Simulation summary

DFT (r2SCAN) run on BaSiN2 (Cmce) finished: highest phonon frequency ω_max = 1077 1/cm, phonon band center = 426 1/cm, Debye temperature θD from the average phonon frequency = 817 K, maximum phonon gap width Δω_max = 91 1/cm, ZPE = 79.2 meV/atom, specific isochoric heat capacity cv at T = 298 K = 0.359 J/g·K
DFT (r2SCAN) run on Sr4NaSb3O12 (P21/c) finished: highest phonon frequency ω_max = 798 1/cm, highest zone-centre LO frequency = 791 1/cm, phonon band center = 319 1/cm, Debye temperature θD from the average phonon frequency = 611 K, maximum phonon gap width Δω_max = 68 1/cm, ZPE = 59.2 meV/atom